Calculated properties

Within VASP (PBEsol with hybrid band edges), GaAs (dopant: Zn, doping density: 10^17.2/cm³, growth: 550 °C at anion share 0.3) is found to have a log10 p (cm^-3) of 17.17, an acceptor binding energy of 0.0223 eV and a solute supersaturation Δμ of -0.568 eV.